Computed values

transition-state theory on r²SCAN+rVV10 (no better than guessing on published processes) gives the initial uptake of bis(ethylcyclopentadienyl)ruthenium after the inhibitor bis(dimethylamino)dimethylsilane (100 Pa; a layer with a one-molecule gap in each cell wherever it stays, which leaves SiOCH with none) on bare Mo(110) versus methylated amorphous SiO2 (a model of SiOCH), with 2.8 Si-CH3 and 1.4 OH per nm² (precursor at 10 Pa) (remark: this method missed its lab check on sticking probabilities; first steps on ideal surfaces, not a film's selectivity; one patch of a glass that a learned potential made; the limits are for a further step that takes 1 s or no time; the slab may have a lower form; this approach missed its lab check on selectivity; uptake on Mo(110) may be too high; uptake on SiOCH may be too high) a lower limit of log10 of the uptake rate on Mo(110) over that on SiOCH (150 °C) of 18.8 and a upper limit of log10 of the uptake rate on Mo(110) over that on SiOCH (150 °C) of 22.8.